crystal, space group, case, functional, result
CoBe4Al, F-43m, -, DFT-r2SCAN, shear modulus 176 GPa; Young's modulus 386 GPa
Mn2NiPtSb2, Amm2, -, DFT-r2SCAN, formation energy -0.2 eV/atom
ErRhAl, Pnma, -, DFT-PBE, formation energy -0.9 eV/atom
Y2V2O3S2, I4/mmm, -, r2SCANh, volume 15 Å³/atom
K2Ca2CuO2(CO3)2, Ccce, -, DFT-r2SCAN, largest atomic moment 0.50 μB; magnetisation 0.00 T; lead of parallel spins over the best other order -65 meV per magnetic atom
CaMnO3, Pnma, -, r2SCAN+U, largest altermagnetic splitting 0.16 eV; mean altermagnetic splitting 0.021 eV; lead of the best altermagnetic order over the best other 0.5 meV per magnetic atom
CrNbO4, Cmmm, start: HSE06, spin-polarised G₀W₀@HSE06, margin from the conduction edge up to the lowest empty d level by G0W0 from HSE06 0.00 eV
YTeBr, Pmmn, -, r2SCAN+D4, density 4.66 g/cm³; energy above competing phases 17 meV/atom